DFT results

Formula & Case & Functional & Remark & Result \\
\hline
Mg at the Σ13 (431)[-111] symmetric tilt grain boundary in bcc Mo & one solute atom per 1.01 nm² & DFT (r2SCAN) & only its sign was checked against measurements & Rice-Wang embrittlement energy per solute atom, signed negative for embrittlers and positive for cohesion enhancers, solute not redistributed after cleavage -0.89 eV; ΔW$_{sep}$ per unit area, no solute redistribution after cleavage -0.14 J m-2 \\
Cu (fcc) sigma-9 (114)[1$\bar{1}$0] symmetric tilt boundary containing Ti & area per solute atom of 1.08 nm² & RPBE & only its sign in r2SCAN was checked against measurements & change in ideal work of separation per segregant atom, Rice-Wang thermodynamic model, segregant at its most favourable site on either fracture surface (negative if embrittling) 0.20 eV \\
W atom at the [1$\bar{2}$10]-axis symmetric tilt grain boundary on the (10$\bar{1}$1) plane of hcp Ru & area per solute atom of 0.66 nm² & DFT-PBEsol & only its sign in r2SCAN was checked against measurements & change in ideal work of separation per segregant atom, Rice-Wang thermodynamic model, segregant at its most favourable site on either fracture surface (negative if embrittling) -0.05 eV \\